First-principles data

crystal & system & functional & remark & result \\
\hline
W substituting for one Si atom at a depth of 2.8 Å in Si/Ti-terminated C54-TiSi$_2$(131) & indexed with a < b < c & BEEF-vdW on rescaled rev-vdW-DF2 geometries & the same calculation in rev-vdW-DF2 missed its lab check on pure metals & substitution energy E$_{sub}$ (W on the Si site, elemental solid reference states) 1.57 eV; segregation energy E$_{seg}$ with respect to the same type of site at a depth of 4.6 Å (negative if this site is favoured) -0.45 eV \\
Sc in place of one Mo atom in the top plane of the stepped Mo(321) surface & - & rev-vdW-DF2 & this method missed its lab check on pure metals & substitution energy E$_{sub}$ (Sc on the Mo site, elemental solid reference states) -1.36 eV; segregation energy E$_{seg}$ with respect to the same type of site at a depth of 4.0 Å (negative if this site is favoured) -1.18 eV \\
Al/Ru-terminated RuAl(110) with one Al atom 2.1 Å below the surface replaced by Zn & - & rev-vdW-DF2 & this method missed its lab check on pure metals & substitution energy E$_{sub}$ (Zn on the Al site, elemental solid reference states) 1.63 eV; segregation energy E$_{seg}$ with respect to the same type of site at a depth of 4.2 Å (negative if this site is favoured) 0.00 eV \\
Br_Ti in TiSi(210) (Si/Ti-terminated, site depth 3.1 Å) & lattice parameters b < c < a, Br relaxed off-site & RPBE on rescaled rev-vdW-DF2 geometries & the same calculation in rev-vdW-DF2 missed its lab check on pure metals & substitution energy of Br for Ti (Br referenced to gas-phase HBr minus ½ H$_2$, Ti to solid Ti) 5.19 eV; segregation energy E$_{seg}$ with respect to the same type of site at a depth of 5.1 Å (negative if this site is favoured) -1.06 eV \\